Computed values

| crystal | case | functional | remark | result |
|---|---|---|---|---|
| HF2⁻-mediated Si–O bond scission in the SiO2 model cluster Si(OSiH3)F2-OSiH3 in water | associative pathway, 4 additional explicit waters, etchant concentration 1 mol/L | ωB97M-V/SMD//B3LYP-D4 | this method missed its lab check; in ωB97M-V/SMD it lies below a neighboring minimum, so is no barrier from that side | activation free energy from the separated reactants to the first transition state (Si–F bond formation) at 25 °C 24.2 kJ/mol; ΔG(separated reactants → H-transfer TS3) at 25 °C -10.4 kJ/mol |
| the aqueous cleavage of the Si-C bond of SiF3-CF3 (a cluster model of a low-k film, as made or after a plasma) by HF2⁻ | 3 further explicit waters, etchant at 1 mol/L, associative path | PBE0-D3(BJ)/SMD//B3LYP-D4 | this method missed its lab check; no saddle was found, so a constrained structure stands in for it | activation free energy from the separated reactants to the first transition state (Si–F bond formation) at 25 °C 31.8 kJ/mol |
| reaction of SiHF2-SiH3 with H2O2/HF in water (Si-Si bond oxidation, silicon cluster model) | 3 additional explicit water molecules, 1 M preassociated etchant, stepwise oxidation | ωB97M-V/SMD//B3LYP-D4 | this method missed its lab check; in ωB97M-V/SMD it lies below a neighboring minimum, so is no barrier from that side | ΔG‡(TS1) vs. separated reactants (Si–O formation + H transfer, 25 °C) 35.7 kJ/mol |
| the aqueous cleavage of the Ge-O bond of Ge(GeH3)2(OH)-OGeH3 (a cluster model of germanium's native oxide) by H2O2 (keeping its O-O bond) | 3 further explicit waters, etchant at 1 mol/L, associative path | ωB97M-V/SMD//B3LYP-D4 | this method missed its lab check; in ωB97M-V/SMD it lies below a neighboring minimum, so is no barrier from that side | relative Gibbs free energy of TS1 (Ge-O bond forming and 2 H transfers, 25 °C, separated reactants set to zero) 89.0 kJ/mol; Gibbs free energy of the second transition state (H transfer) relative to the separated reactants at 25 °C 87.7 kJ/mol |
| HF-mediated Si–O bond scission in the SiO2 model cluster SiF3-OSiH3 in water | associative pathway, 4 additional explicit waters, etchant concentration 1 mol/L | r2SCAN-D4/SMD//B3LYP-D4 | this method missed its lab check; no saddle was found, so a constrained structure stands in for it | ΔG‡(TS1) vs. separated reactants (Si–F formation + H transfer, 25 °C) 21.2 kJ/mol |
| Si–Si cleavage step in silicon wet etching by aqueous OH⁻ with N(CH3)4⁺ (cluster model SiH(SiH3)F-SiH3) | associative mechanism, 3 additional explicit waters, preformed etchant complex at 1 mol/L | ωB97M-V/SMD//B3LYP-D4 | this method missed its lab check; no saddle was found, so a constrained structure stands in for it; in ωB97M-V/SMD it lies below a neighboring minimum, so is no barrier from that side | ΔG‡(TS1) vs. separated reactants (Si–O formation + H transfer, 25 °C) 26.3 kJ/mol |
| the aqueous cleavage of the Ge-Ge bond of Ge(GeH3)2(OH)-GeH3 (a cluster model of germanium) by HF with H3O⁺ | 3 further explicit waters, etchant at 1 mol/L, its parts already together, associative path | ωB97M-V/C-PCM//B3LYP-D4 | this method missed its lab check; a structure keeps a stray imaginary mode | ΔG‡(TS1) vs. separated reactants (Ge–F formation + H transfer, 25 °C) 18.4 kJ/mol |
| cleavage of the Sn–O bond in the tin-oxo resist model cluster Sn(CH3)(OH)2-OSn(OH)2CH3 by aqueous HCl | reactants plus 3 explicit H2O, preformed etchant complex conc. 1 M, incoming group attaches to the metal first | PBE0-D3(BJ)/SMD//B3LYP-D4 | this method missed its lab check; includes the metal's uptake of water; the metal may hold too few waters; forms with a further bridge, which can be much lower, were left out | activation free energy from the separated reactants to the first transition state (Sn–Cl bond formation) at 25 °C -22.9 kJ/mol |
| the aqueous cleavage of the Ge-O bond of GeH(SiH3)2-OH (a cluster model of SiGe) by acid hydrolysis with H3O⁺ | 3 further explicit waters, etchant at 1 mol/L, associative path | r2SCAN-D4/SMD//B3LYP-D4 | this method missed its lab check; in ωB97M-V/SMD it lies below a neighboring minimum, so is no barrier from that side | ΔG‡(TS1) vs. separated reactants (Ge–O formation + H transfer, 25 °C) 22.6 kJ/mol |
| HF-induced Si-Cl cleavage in Si(SiH3)3-Cl (halogen-etched Si cluster model, aqueous) | associative pathway, 3 additional explicit waters, etchant concentration 1 mol/L | r2SCAN-D4/SMD//B3LYP-D4 | this method missed its lab check | ΔG‡(TS1) vs. separated reactants (Si–F formation + H transfer, 25 °C) 28.6 kJ/mol; G_rel of the intermediate (adduct, 25 °C, separated reactants as reference) 16.2 kJ/mol; Gibbs free energy of the product complex relative to the separated reactants at 25 °C -2.8 kJ/mol |